Calculated properties

PtS2, isolated sheet by PW91 → electron affinity 4.69 eV
CsTlAs2F12 in P-1, No. 2, (001) in-plane biaxial strain of -2.4% by GGA-PBE → longest distance from Tl to its first shell of neighbours 3.198 Å, strain normal to the (001) plane 2.339 %
CdGeSb2Se5 in P3m1, No. 156, (0001) in-plane biaxial strain of +1% by rev-vdW-DF2 → volume 25.5 Å³ per atom
fluorite CdF2 in Fm-3m by PET-MAD-S 1.6 (machine-learned potential) → lowest optical phonon at the zone centre (negative if imaginary) 228.3 cm⁻¹